Simulation summary

ωB97M-V/SMD//B3LYP-D4 run on aqueous oxidation of the Si-H bond of SiH-H on an edge of a ten-atom cage cut from silicon and capped with H, as on a (100) face (a cluster model of silicon) by H2O2, explicit solvation by 3 extra waters, 1 molar etchant, oxidation in more than one elementary step (remark: this method missed its lab check) finished: electronic energy of the pre-reaction complex with respect to the separated reactants = -23.9 kJ mol⁻¹, TS1 electronic energy relative to infinitely separated reactants (Si-O bond forming, 2 H transfers) = 53.9 kJ mol⁻¹, electronic energy of the adduct intermediate relative to the separated reactants = 49.4 kJ mol⁻¹, electronic energy of the second transition state relative to the separated reactants (H-O forms, Si-H breaks and O-O breaks) = 89.6 kJ/mol, electronic energy ΔE of the product complex referenced to the free reactants = -450.0 kJ mol⁻¹
transition-state theory on PBEsol with r²SCAN+rVV10's prefactor run on a single In adatom on monolayer MoS2 (remark: the same calculation in r2SCAN+rVV10 missed its lab check on barriers; only a scale, as the barrier is under 3 kT) finished: per-path rate constant for hopping in the lowest-barrier direction at 100 °C = 1.5e+11 s⁻¹, per-path rate constant for hopping in the lowest-barrier direction at 250 °C = 3.1e+11 s⁻¹, per-path rate constant for hopping in the lowest-barrier direction at 400 °C = 4.7e+11 s⁻¹
PBE0-D3(BJ) on r²SCAN+rVV10 geometries run on hydrogenated amorphous silicon nitride (SiN:H) with 20% H (modelled as Si44N62H26), reaction Si-N + CH3OH → Si-OCH3 + H-N of one molecule with one Si-N bond, at one 1.79 Å bond picked for a low transition state, with the attacked Si bonded to 1 H and 3 N, and the leaving N to 1 H and 2 Si at angles of 119° and 126° to the bond (remark: not checked against measurements; the glass is a bond-switching model; includes a lasting rearrangement of the glass) finished: reactant complex energy with respect to the isolated molecule and the empty glass = -0.34 eV
B2GP-PLYP-D3(BJ)//ωB97X-D3(BJ) run on gas-phase dissociative ionization e⁻ + GaMe3(CO) → GaMe2(CO)⁺ + CH3 + 2 e⁻ (remark: not checked against measurements) finished: thermodynamic threshold energy at 0 K = 8.79 eV
RPBE//PBE0-D3(BJ) run on gas-phase reaction AlH2(dmap) → AlH2(CH3N(CH2)CH3) + CH3CHO, dmap: 1-dimethylamino-2-propoxide (remark: not checked against measurements) finished: ΔH_rxn at 298 K = 179.7 kJ mol⁻¹
optB86b-vdW on r²SCAN geometries run on ZrB₂ in P6/mmm, Coᵢ (remark: not checked against measurements; may not be converged with the cell's size; it pushes an atom of B off its site) finished: solution energy of Co relative to bulk Co = 6.07 eV
r²SCAN+rVV10 run on bare Mo(110) facet, reaction F* + SiMe3* → SiMe3F (ligand's removal by a reducing agent's fragment; following SiMe3F → SiMe3* + F*; the grafted Si is bonded to three Mo of the surface), slab model with a 1.12 nm² lateral cell finished: zero-point energy difference between transition state and initial state = 0.01 eV, zero-point energy correction to the reaction energy to the separated products = 0.04 eV
HSE06 on r²SCAN geometries run on amorphous In-Ga-Zn oxide (In:Ga:Zn = 1:2:1), O atom (bonded to 1 In, 2 Ga and 1 Zn; 3.45 Å from the defect) at an O vacancy holding one H (charge -1; as H on metal; the missing O was bonded to 1 Ga and 3 Zn; nearest metals Zn at 1.7 Å, Zn at 1.8 Å, Zn at 2.3 Å, Ga at 2.8 Å and In at 3.5 Å) (remark: such values missed their lab check; a learned potential made the glass; metals trap two of the electrons, and in HSE06 such forms are almost never as stable as charge +1; the sign means little, as η is near 1) finished: ¹⁷O quadrupole coupling constant (C_Q) = -1.58 MHz
PBEsol on HSE06 geometries run on alpha-Al₂O₃, V_O-V_O pair, charge +1, spin 1/2, about Ci symmetry, nucleus: Al with 4 O at 1.85 to 1.97 Å, 3.27 Å from the atom with the most spin, mean of 2 alike (remark: the isotropic part lacks core polarization) finished: isotropic ²⁷Al HFCC = -38.6 MHz, ²⁷Al anisotropic hyperfine constant b (A∥ = a + 2b) = 9.32 MHz
ωB97M-V//r²SCAN+rVV10 run on fluorine-terminated bixbyite-type In₂O₃(111) with a F surface density of 3.4 nm⁻², reaction In(HCOO)* + F* + HCOOH(g) → In(HCOO)2* + HF(g) at a top In atom (originally bonded to 3 O and 3 F), periodic surface cell, 1.78 nm² in area (remark: not checked against measurements; a state may be metastable) finished: reaction energy of ligand uptake = -0.06 eV
ωB97M-V//ωB97X-D3(BJ) run on the gas-phase dissociative electron attachment e⁻ + WH6 → WH5 + H⁻ (remark: not checked against measurements) finished: thermodynamic threshold energy at 0 K = 1.93 eV
ωB97M-V//ωB97X-D3(BJ) run on dissociation of SF₆⁻ into SF₅⁻ and F in the gas phase (remark: not checked against measurements; unsure, as CCSD(T) disagrees; may be wrong, to judge by measurements) finished: E_diss at 0 K = 1.71 eV
DLPNO-CCSD(T)/CBS//B3LYP-D4 plus ωB97M-V/SMD solvation run on H₃PO₄-promoted aqueous-phase hydrolysis of the Si-O linkage in the SiF₃-OSiH₃ cluster representing SiO₂, explicit solvation by 3 further H2O, 1 mol dm⁻³ etchant, by an associative mechanism (remark: this method missed its lab check) finished: ΔG of the reactant complex vs. separated reactants (25 °C) = 28.3 kJ mol⁻¹, Gibbs energy of activation Δ‡G for TS1 measured from the isolated reactants (formation of the Si-O bond, 25 °C) = 50.0 kJ mol⁻¹, ΔG of the first intermediate (adduct) vs. separated reactants at 25 °C = 33.9 kJ mol⁻¹, Gibbs free energy change from the separated reactants to the second intermediate, an adduct, at 25 °C = 43.4 kJ mol⁻¹, relative free energy ΔG of the adduct INT3 at 25 °C with the separated reactants as reference = 41.2 kJ mol⁻¹, G(TS4) − G(separated reactants) for Si-O cleavage at 25 °C = 58.5 kJ mol⁻¹
scalar-relativistic Hartree-Fock run on pair of neutral Ga and Hf atoms in vacuum, different orbitals for different spins, lowest state found (remark: unlike r2SCAN's) finished: difference between the numbers of majority- and minority-spin electrons at 0.4 Å = 3, difference between the numbers of majority- and minority-spin electrons at 0.8 Å = 5, difference between the numbers of majority- and minority-spin electrons at 0.9 Å = 5, difference between the numbers of majority- and minority-spin electrons at 1 Å = 5, difference between the numbers of majority- and minority-spin electrons at 1.1 Å = 5, difference between the numbers of majority- and minority-spin electrons at 1.2 Å = 5
r²SCAN+rVV10 + spin-orbit coupling run on adatom of S on free-standing monolayer WS2 (2H) under 2% biaxial compression (remark: such values missed their lab check) finished: (0/−1) thermodynamic transition level above the valence band edge = 2.08 eV, (0/−1) thermodynamic transition level below the conduction band edge = -0.32 eV, vacuum-referenced (0/-1) charge transition level = -3.58 eV
PBE0-D3(BJ)//ωB97X-D3(BJ) run on gas-phase electron-impact dissociative ionization e + NH₂OH → NH₂⁺ + OH + 2e, parent molecule: hydroxylamine finished: thermodynamic threshold energy at 0 K = 13.69 eV
LC-ωPBE-D3(BJ)/SMD//B3LYP-D4 run on Si(CH₃)(OH)₂–OSi(OH)₃ + HF₂⁻(aq) (Si–O cleavage, low-k SiCOH cluster model), explicit solvation by 3 further H2O, 1 mol dm⁻³ etchant, by an associative mechanism (remark: this method missed its lab check) finished: ΔG of the reactant complex vs. separated reactants (25 °C) = 3.4 kJ mol⁻¹, Gibbs free energy difference ΔG at 25 °C of transition state 1 (Si-F formation accompanied by H transfer) with respect to the sum of the isolated reactants = 51.2 kJ mol⁻¹, ΔG of the first intermediate (adduct) vs. separated reactants at 25 °C = 49.8 kJ mol⁻¹, Gibbs free energy change from the separated reactants to the second intermediate, an adduct, at 25 °C = 49.3 kJ mol⁻¹, Gibbs free energy of TS3 (Si-O bond cleavage) relative to the separated reactants at 25 °C = 54.0 kJ mol⁻¹, free energy of the product complex with respect to the isolated reactants at 25 °C = 10.5 kJ mol⁻¹
LAK run on LaIrGe in I41md, r2SCAN structure finished: areal ballistic conductance for transport normal to the (001) plane = 0.168 ×10¹⁵ S/m², areal ballistic conductance for transport normal to the (100) plane = 0.219 ×10¹⁵ S/m², areal ballistic conductance for transport normal to the (110) plane = 0.217 ×10¹⁵ S/m², areal ballistic conductance for transport normal to the (101) plane = 0.222 ×10¹⁵ S/m², areal ballistic conductance for transport normal to the (111) plane = 0.220 ×10¹⁵ S/m²
r²SCAN+rVV10 run on polar o-HfO₂ co-doped on the cation sublattice with Ga (12.5%) and Ta (12.5%), stress-free, one Hf₂₄Ga₄Ta₄O₆₄ SQS, monodomain, 1 = long axis, 3 = polarization direction with fluorite as the nonpolar reference (remark: not checked against measurements; uncertain, as one strain is very soft; functionals disagree widely) finished: piezoelectric coefficient d33 = -2.1 pm/V
ωB97M(2)//PBE0-D3(BJ) run on gas-phase reaction [AlCl2(OiPr)]2 → 2 AlCl2(OiPr) (remark: not checked against measurements) finished: enthalpy change of dissociation at 298 K = 305.5 kJ mol⁻¹
PBEsol on r²SCAN geometries run on SiC in P6₃mc, struck C lattice atom, 4H polytype, PKA on one of the inequivalent sites with 4 Si nearest neighbors, 192-atom supercell at 0 K, recoil along [-0.03 -0.97 1 0.8], 57° from the direction to a bonded neighbor, impact parameter 1.6 Å with the Si atom 4.1 Å ahead, single trajectory at a PKA energy of 22.6 eV (remark: not checked against measurements) finished: maximum potential energy along the trajectory relative to the perfect crystal = 18.20 eV
HSE06 on r²SCAN geometries run on In-Ga-Zn oxide (amorphous, 2:1:2 metal atomic ratio), O atom (bonded to 1 In, 1 Ga and 1 Zn; 2.80 Å from the defect) at interstitial H (charge -1; as a hydroxyl; nearest metals Zn at 2.5 Å, In at 2.7 Å, Ga at 2.7 Å, Ga at 2.9 Å and Ga at 3.0 Å) (remark: such values missed their lab check; a learned potential made the glass; it may ionize in a larger cell; metals trap two of the electrons, and in HSE06 such forms are almost never as stable as charge +1; includes a lasting rearrangement of the glass) finished: ¹⁷O quadrupole coupling constant (C_Q) = 4.15 MHz
r²SCAN run on In-Ga-Zn oxide (amorphous, 3:1:2 metal atomic ratio), O atom (neighbours Ga at 1.82 Å (which has 4 O), Zn at 2.02 Å (4 O), In at 2.12 Å (5 O); 2.85 Å from the defect) at an O vacancy (charge +1; the missing O was bonded to 1 In, 1 Ga and 2 Zn; nearest metals Zn at 2.1 Å, Zn at 2.1 Å, In at 2.5 Å, Ga at 2.9 Å and Ga at 3.2 Å) (remark: not checked against measurements; a learned potential made the glass; it may ionize in a larger cell; this form is never the stable one in HSE06) finished: ¹⁷O a_iso = -39.0 MHz, smallest-magnitude principal value of the ¹⁷O hyperfine tensor = -34.9 MHz, ¹⁷O hyperfine tensor eigenvalue of second-largest magnitude = -35.1 MHz, largest-magnitude principal component of the oxygen-17 hyperfine interaction = -47.1 MHz
rev-vdW-DF2 run on α-cristobalite SiO₂(101) slab bearing 4.9 single silanols (≡Si-OH) per square nanometer of surface, band of the O-H stretch of OH bonded to Si (the lower in wavenumber of 2 such; one mode per cell) at the reacting site before the step O-SiH2I* + H2O → O-SiH2(OH)* + HI (earlier: SiH2I2 binds at O-H and loses I as HI), computational cell 1.6 nm² in area (remark: such values missed their lab check in r2SCAN+rVV10) finished: wave number (harmonic) = 3542 1/cm
scalar-relativistic LDA run on an isolated pair of neutral Ni and Xe atoms, lowest electronic state found, head-on collision, by centre-of-mass energy (remark: not checked against measurements) finished: apsis of the collision at 1 eV = 1.853 Å, apsis of the collision at 3 eV = 1.742 Å, apsis of the collision at 10 eV = 1.557 Å, apsis of the collision at 30 eV = 1.341 Å, apsis of the collision at 100 eV = 1.087 Å, apsis of the collision at 300 eV = 0.867 Å
r²SCAN+rVV10//rev-vdW-DF2 run on carbon adatom on the (111) surface of copper (remark: the same calculation in rev-vdW-DF2 missed its lab check) finished: ΔE_form (ref. CH₄(g) and H₂(g)) = 3.93 eV
GGA-PBEsol run on H-covered Si(001)-2×1, band of the rock of BH2 bonded to two Ge (one mode per cell) at the reacting site after the step BH3(g) + H* → BH2* + H2(g) (at a surface Ge atom next to Ge), 2.4 nm² cell (remark: not checked against measurements; the product may have lower forms) finished: infrared intensity I_⊥ (per cell, field perpendicular to the surface plane) = 0.0 km/mol
r²SCAN-D4/SMD//B3LYP-D4 run on aqueous cleavage of the Si-O bond of Si(OH)2-O in the ring Si(OH)2O(Si(OH)2O) (a cluster model of strained SiO2) by OH⁻, explicit solvation by 3 further H2O, 1 mol dm⁻³ etchant, by an associative mechanism (remark: this method missed its lab check) finished: overall free-energy barrier ΔG‡ (25 °C, largest climb from the reactants or any earlier minimum) = 35.8 kJ mol⁻¹, log10 of the pseudo-first-order Eyring rate constant per bond in s⁻¹ at 25 °C and 1 mol/L etchant = 6.5
r²SCAN run on Σ5 (210)[001] symmetric tilt CSL boundary in L1₂ Al₃Sc with Al substituted by Cl, most compressed Al substitutional site, solute coverage 1/1.12 nm⁻² (remark: not checked against measurements) finished: segregation energy from substitutional solution in the Al₃Sc bulk (negative when the solute is bound) = -0.16 eV
HSE run on CaHg2 in P6/mmm, r2SCAN structure finished: areal ballistic conductance for transport normal to the (0001) plane = 0.508 ×10¹⁵ S/m², areal ballistic conductance for transport normal to the (101̄0) plane = 0.446 ×10¹⁵ S/m², areal ballistic conductance for transport normal to the (112̄0) plane = 0.459 ×10¹⁵ S/m², areal ballistic conductance for transport normal to the (101̄1) plane = 0.518 ×10¹⁵ S/m²
ωB97M-V//ωB97X-D3(BJ) run on gaseous GaHPh, name: hydrido(phenyl)gallium (remark: not checked against measurements) finished: EA_adiab = 1.37 eV
scalar-relativistic PBE0 run on an isolated pair of neutral Ni and Rb atoms, lowest electronic state found, head-on collision, by centre-of-mass energy (remark: not checked against measurements) finished: apsis of the collision at 1 eV = 1.928 Å, apsis of the collision at 3 eV = 1.710 Å, apsis of the collision at 10 eV = 1.483 Å, apsis of the collision at 30 eV = 1.262 Å, apsis of the collision at 100 eV = 1.010 Å, apsis of the collision at 300 eV = 0.800 Å